DFT results

rhombohedral tungsten(IV) sulfide, -2.25% biaxial strain in the (0001) plane by PBE+D3(BJ) → electron effective mass 0.46 m_0
rhombohedral silver bismuth diselenide by PBE (remark: doubtful: the gap is so narrow that the bands may be crossed or inverted) → calculated lowest direct bandgap 0.790 eV
Pb3Mo2O7 (#139) by PBE (remark: doubtful: it includes the strain energy of another functional's geometry) → formation energy per atom -1.44 eV/atom
ScGaO3 (#148), R-3 order with 38% unlike pairs by PBEsol → D_calc 5.070 g/cm³, ⟨d_NN⟩ 1.968 Å, a-axis lattice constant 5.161 Å, cell parameter along the c axis 27.72 Å